Simulation summary

polar Pca2₁ HfO$_2$ with cation-site fractions of 6.25% Ba and 12.5% Ta, stress-free, one quasi-random Hf26Ta4Ba2O64 cell
functional: r²SCAN+rVV10
average Born effective charge of Ta: 6.18 e
average Born effective charge of Hf: 5.25 e
average Born effective charge of Ba: 2.87 e
average Born effective charge of O: -2.61 e

polar Pca2₁ Hf$_{0.5}$Zr$_{0.5}$O$_2$ with cation-site fractions of 3.12% Mg and 6.25% Ta, stress-free, one quasi-random Zr15Hf14Ta2MgO64 cell
functional: r²SCAN+rVV10
average Born effective charge of Ta: 6.23 e
average Born effective charge of Hf: 5.25 e
average Born effective charge of Zr: 5.34 e
average Born effective charge of Mg: 2.41 e
average Born effective charge of O: -2.63 e